DFT results

Calculations on a Ga atom (bonded to 5 O; to 6 O without the defect; 2.49 Å from the defect) at an O vacancy holding one H (charge -1; as H on metal; the missing O was bonded to 1 In and 3 Ga; nearest metals Ga at 2.0 Å, Ga at 2.2 Å, Ga at 2.5 Å, In at 2.5 Å and In at 2.9 Å) in amorphous InGaZnO₄ with DFT (r2SCAN) (remark: not checked against measurements; a learned potential made the glass; metals trap two of the electrons, and in HSE06 such forms are almost never as stable as charge +1; without the cell's charged background, about 0.2 eV higher per unit of positive charge; with the core hole its sign may differ) yield an initial-state Ga 1s binding energy relative to the average for gallium in the defect-free film of 0.41 eV and a Ga 1s binding energy shift in the initial-state approximation, relative to the same atom without the defect of 0.26 eV. Calculations on a Ga atom (bonded to 4 O; 3.91 Å from the defect) at an O vacancy holding two H (charge +2; as one H on metal and a hydroxyl; the missing O was bonded to 2 In, 1 Ga and 1 Zn; nearest metals Ga at 1.8 Å, In at 2.2 Å, Zn at 2.5 Å, In at 2.5 Å and In at 3.6 Å) in amorphous indium gallium zinc oxide with an atomic ratio of In:Ga:Zn = 2:3:1 with DFT (r2SCAN) (remark: not checked against measurements; a learned potential made the glass; without the cell's charged background, about 0.2 eV higher per unit of positive charge; with the core hole its sign may differ) yield an initial-state Ga 1s binding energy relative to the average for gallium in the defect-free film of -0.29 eV and a Ga 1s binding energy shift in the initial-state approximation, relative to the same atom without the defect of 0.03 eV. Calculations on a Ga atom (bonded to 4 O; 4.00 Å from the defect) at interstitial H (charge -1; as H on metal; nearest metals Ga at 1.7 Å, In at 2.3 Å, Ga at 2.5 Å, In at 2.8 Å and In at 3.1 Å) in a-In-Ga-O (cation ratio In:Ga = 1:5) with DFT (r2SCAN) (remark: not checked against measurements; a learned potential made the glass; usually not the lowest form at this charge; without the cell's charged background, about 0.2 eV higher per unit of positive charge; with the core hole its sign may differ) yield an initial-state Ga 1s binding energy relative to the average for gallium in the defect-free film of 0.26 eV and a Ga 1s binding energy shift in the initial-state approximation, relative to the same atom without the defect of -0.24 eV. Calculations on a Ga atom (bonded to 4 O; 3.80 Å from the defect) at interstitial H (charge +1; as a hydroxyl; nearest metals Zn at 2.2 Å, Ga at 2.5 Å, Ga at 2.8 Å, Zn at 2.8 Å and In at 3.0 Å) in amorphous indium gallium zinc oxide with an atomic ratio of In:Ga:Zn = 3:1:2 with DFT (r2SCAN) (remark: not checked against measurements; a learned potential made the glass; without the cell's charged background, about 0.2 eV higher per unit of positive charge; with the core hole its sign may differ) yield an initial-state Ga 1s binding energy relative to the average for gallium in the defect-free film of -0.31 eV and a Ga 1s binding energy shift in the initial-state approximation, relative to the same atom without the defect of 0.07 eV. Calculations on a Ga atom (bonded to 4 O; 3.29 Å from the defect) at an O vacancy holding two H (charge 0; as two H on metals; the missing O was bonded to 3 Ga; nearest metals Ga at 1.6 Å, Ga at 2.0 Å, Ga at 2.1 Å, Ga at 3.5 Å and Ga at 3.5 Å) in a-Ga-Zn-O (cation ratio Ga:Zn = 5:1) with DFT (r2SCAN) (remark: not checked against measurements; a learned potential made the glass; with the core hole its sign may differ) yield an initial-state Ga 1s binding energy relative to the average for gallium in the defect-free film of 0.06 eV and a Ga 1s binding energy shift in the initial-state approximation, relative to the same atom without the defect of -0.24 eV. With DFT (r2SCAN), we obtain for a Ga atom (bonded to 5 O; to 6 O without the defect; 2.47 Å from the defect) at an O vacancy (charge 0; the missing O was bonded to 2 In and 2 Ga; nearest metals Ga at 1.5 Å, In at 1.9 Å, In at 2.3 Å, Ga at 2.5 Å and Ga at 3.4 Å) in a-In-Ga-O (cation ratio In:Ga = 1:2) (remark: not checked against measurements; a learned potential made the glass; with the core hole its sign may differ) an initial-state Ga 1s binding energy relative to the average for gallium in the defect-free film of -0.24 eV and a Ga 1s binding energy shift in the initial-state approximation, relative to the same atom without the defect of 0.16 eV. Calculations on a Ga atom (neighbours O at 1.80, 1.81 and 1.87 Å; H at 1.65 Å; nearest metal Zn at 2.64 Å; 1.65 Å from the defect) at an O vacancy holding one H (charge +1; as H on metal; the missing O was bonded to 2 Ga and 2 Zn; nearest metals Ga at 1.9 Å, Zn at 2.1 Å, Zn at 2.5 Å, Ga at 3.0 Å and Zn at 3.1 Å) in amorphous In-Ga-Zn oxide (In:Ga:Zn = 1:3:6) with DFT (r2SCAN) (remark: not checked against measurements; a learned potential made the glass; without the cell's charged background, about 0.2 eV higher per unit of positive charge; with the core hole its sign may differ) yield an initial-state Ga 1s binding energy relative to the average for gallium in the defect-free film of -0.03 eV and a Ga 1s binding energy shift in the initial-state approximation, relative to the same atom without the defect of 0.14 eV. Calculations on a Ga atom (bonded to 5 O; 3.26 Å from the defect) at interstitial H (charge -1; as H on metal; nearest metals Ga at 1.7 Å, Ga at 1.8 Å, In at 2.7 Å, Zn at 3.0 Å and Ga at 3.3 Å) in amorphous indium gallium zinc oxide with an atomic ratio of In:Ga:Zn = 2:1:2 with DFT (r2SCAN) (remark: not checked against measurements; a learned potential made the glass; usually not the lowest form at this charge; without the cell's charged background, about 0.2 eV higher per unit of positive charge; with the core hole its sign may differ) yield an initial-state Ga 1s binding energy relative to the average for gallium in the defect-free film of -0.29 eV and a Ga 1s binding energy shift in the initial-state approximation, relative to the same atom without the defect of 0.05 eV. Calculations on a Ga atom (bonded to 4 O; 3.85 Å from the defect) at an O vacancy (charge +2; the missing O was bonded to 3 Ga; nearest metals Ga at 1.9 Å, Ga at 2.1 Å, Ga at 2.3 Å, Ga at 3.0 Å and Ga at 3.1 Å) in amorphous Ga₂O₃ with DFT (r2SCAN) (remark: not checked against measurements; a learned potential made the glass; includes a lasting rearrangement of the glass; without the cell's charged background, about 0.2 eV higher per unit of positive charge; with the core hole its sign may differ) yield an initial-state Ga 1s binding energy relative to the average for gallium in the defect-free film of -0.09 eV and a Ga 1s binding energy shift in the initial-state approximation, relative to the same atom without the defect of -0.12 eV. Calculations on a Ga atom (bonded to 5 O; 3.57 Å from the defect) at an O vacancy (charge 0; the missing O was bonded to 3 Ga; nearest metals Ga at 1.6 Å, Ga at 1.7 Å, Ga at 2.4 Å, Ga at 2.8 Å and Ga at 3.2 Å) in amorphous indium gallium zinc oxide with an atomic ratio of In:Ga:Zn = 1:4:1 with DFT (r2SCAN) (remark: not checked against measurements; a learned potential made the glass; with the core hole its sign may differ) yield an initial-state Ga 1s binding energy relative to the average for gallium in the defect-free film of 0.10 eV and a Ga 1s binding energy shift in the initial-state approximation, relative to the same atom without the defect of 0.02 eV. Calculations on a Ga atom (with a share of the trapped electrons; neighbours O at 1.86, 1.89 and 1.97 Å; nearest metal Zn at 2.35 Å; 3.22 Å from the defect) at an O vacancy holding one H (charge -1; as H on metal; the missing O was bonded to 2 Ga and 1 Zn; nearest metals Zn at 1.6 Å, Ga at 1.8 Å, Zn at 3.0 Å, Ga at 3.2 Å and Zn at 3.3 Å) in a-Ga-Zn-O (cation ratio Ga:Zn = 1:2) with DFT (r2SCAN) (remark: not checked against measurements; a learned potential made the glass; metals trap two of the electrons, and in HSE06 such forms are almost never as stable as charge +1; without the cell's charged background, about 0.2 eV higher per unit of positive charge; with the core hole its sign may differ) yield an initial-state Ga 1s binding energy relative to the average for gallium in the defect-free film of -0.07 eV and a Ga 1s binding energy shift in the initial-state approximation, relative to the same atom without the defect of -0.48 eV. With DFT (r2SCAN), we obtain for a Ga atom (neighbours O at 1.83, 1.85, 1.87 and 1.88 Å; nearest metal In at 2.95 Å) in amorphous indium gallium zinc oxide with an atomic ratio of In:Ga:Zn = 2:1:1 (pristine, quenched model 3) (remark: not checked against measurements; a learned potential made the glass) an initial-state Ga 1s binding energy relative to the average for gallium in the defect-free film of 0.47 eV.